crystal; functional; remark; rate per path of hopping in the easiest direction (25 °C) [s⁻¹]; rate per path of hopping in the easiest direction (100 °C) [s⁻¹]; rate per path of hopping in the easiest direction (250 °C) [s⁻¹]; rate per path of hopping in the easiest direction (400 °C) [s⁻¹]
one Co atom coadsorbed with 0.25 monolayer of I on Cu(100); transition-state theory on r2SCAN+rVV10; "not checked against measurements; the added element's arrangement is assumed"; 650; 59000; 1e+07; 1.7e+08